At the r²SCAN+rVV10 level, tetragonal P42/nmc Hf0.5Zr0.5O2 co-doped with Sc on 6.25% of cation sites and H on 3.12% of anion sites (stress-free, one quasi-random Hf15Zr15Sc2O62H2 cell) shows a mean Bader charge of Sc of 2.12 e, a mean Bader charge of Hf of 2.74 e, a mean Bader charge of Zr of 2.69 e, a mean Bader charge of O of -1.36 e and a mean Bader charge of H of -0.62 e.